When Cd2ZnS2Se (I-4m2) is calculated with PBEsol, the energy of formation is -0.6 eV per atom.
We ran PET-OMat-S (machine-learned potential) on titanium nickel aluminum antimonide (Ti2Ni2AlSb) (R3m, No. 160) and found that its energy of formation is -0.6 eV per atom.
When ordered Sn0.4Ge0.6Se0.2Te0.8 (Cm, No. 8) is calculated with PET-MAD-S 1.6 (machine-learned potential), the energy of formation is -0.1 eV per atom.
We ran MACE-MPA-0 (machine-learned potential) on ordered In0.5Ga0.5P0.25Sb0.75 (R3m, No. 160) and found that its energy of formation is -0.2 eV per atom.
We ran r²SCAN+rVV10 on ordered W0.5Mo0.5O2 (P-6m2, No. 187) and found that its energy of formation is -2.1 eV per atom.
When Ga8N5P3 (P3m1, No. 156) is calculated with PET-OMat-S (machine-learned potential), the energy of formation is -0.3 eV per atom.
We ran r²SCAN on titanium osmium antimonide (TiOsSb) (P31m, No. 157) and found that its energy of formation is -0.3 eV per atom.
We ran BLYP on the Cs-Mn-Bi compound CsMn2Bi2 (I4/mmm, No. 139) (remark: not the ground state; doubtful: it includes the strain energy of another functional's geometry) and found that its energy of formation is 0.0 eV per atom.
When MnCoP (P-62m) is calculated with PBEsol, the energy of formation is -0.7 eV per atom.
We ran r²SCAN+rVV10 on Bi2FeAlO6 (Pmm2) (remark: not the ground state; doubtful: it includes the strain energy of another functional's geometry) and found that its energy of formation is -2.0 eV per atom.
We ran LDA on cadmium lead oxide (CdPbO2) (P4mm, No. 99) and found that its energy of formation is -1.1 eV per atom.
When cadmium tin oxide (CdSnO3) (R3m, No. 160) is calculated with PBE (remark: doubtful: it includes the strain energy of another functional's geometry), the energy of formation is -1.1 eV per atom.
We ran r²SCAN on C15 Zn2Zr (Fd-3m, No. 227) and found that its energy of formation is -0.3 eV per atom. Experimentally, it has a formation enthalpy of -148 kJ/mol, or -0.512 eV/atom (298 K).
We ran PBE on tetragonal WSi2 (I4/mmm) (remark: doubtful: it includes the strain energy of another functional's geometry) and found that its energy of formation is -0.3 eV per atom. When it is measured, the formation enthalpy is -22.168 kcal/mol (298 K).
We ran LDA on ZrSiO4 (Cmmm, No. 65) (remark: doubtful: it includes the strain energy of another functional's geometry) and found that its energy of formation is -3.2 eV per atom. In the lab, ZrSiO4 (zircon, I41/amd) shows a formation enthalpy of -2033.4 kJ/mol (298 K).
We ran PBEsol on the La-Y-Ru-Sn compound LaYRu6Sn4 (P6/mmm, No. 191) and found that its energy of formation is -0.1 eV per atom.
We ran PET-OMat-S+D3(BJ) (machine-learned potential) on In2BN3 (Cmc21) and found that its energy of formation is -0.3 eV per atom.
When MgNaBO3 (C2/c, No. 15) is calculated with r²SCAN+rVV10, the energy of formation is -2.7 eV per atom.
When cadmium manganese zinc sulfide (Cd2MnZnS4) (Cm, No. 8) is calculated with PBE, the energy of formation is -0.6 eV per atom.
When the Mg-Cu-Au compound Mg2Cu3Au (R-3m, No. 166) is calculated with SevenNet-0 (machine-learned potential), the energy of formation is -0.2 eV per atom.
We ran PBEsol on ordered CdSe0.5Te0.5 (C2, No. 5) and found that its energy of formation is -0.5 eV per atom.
We ran PBEsol+D3(BJ) on ordered In0.5Al0.5N (I-42d, No. 122) (remark: doubtful: it includes the strain energy of another functional's geometry) and found that its energy of formation is -0.9 eV per atom.
We ran r²SCAN on the La-Rh-In compound LaRhIn (P-62m, No. 189) and found that its energy of formation is -0.8 eV per atom.
We ran PBEsol on CrMnPSb (P3m1) and found that its energy of formation is -0.1 eV per atom.
We ran MACE-MPA-0+D3(BJ) (machine-learned potential) on In4TeSe2S (P3m1) and found that its energy of formation is -0.5 eV per atom.
When ordered Mg0.5Cd0.25Zn0.25Te (P1, No. 1) is calculated with PBE, the energy of formation is -0.7 eV per atom.
When the Ta-Au-Cu compound Ta6AuCu (Pm-3, No. 200) is calculated with SevenNet-l3i5 (machine-learned potential), the energy of formation is 0.1 eV per atom.
When ordered In0.5Al0.5GaO3 (R3, No. 146) is calculated with r²SCAN (remark: doubtful: it includes the strain energy of another functional's geometry), the energy of formation is -2.3 eV per atom.
When ordered Cd0.4Zn0.6Se0.4Te0.6 (Cm, No. 8) is calculated with BLYP (remark: doubtful: it includes the strain energy of another functional's geometry), the energy of formation is -0.6 eV per atom.
When PtPd2Ni3Si3 (Pm) is calculated with r²SCAN+rVV10 (remark: doubtful: it includes the strain energy of another functional's geometry), the energy of formation is -0.6 eV per atom.
When SrCu2S2 (I4/mmm) is calculated with AM05, the energy of formation is -0.9 eV per atom.
When a 2D sheet of MoSSe is calculated with rSCAN (remark: doubtful: it includes the strain energy of another functional's geometry), the energy of formation is -0.6 eV per atom.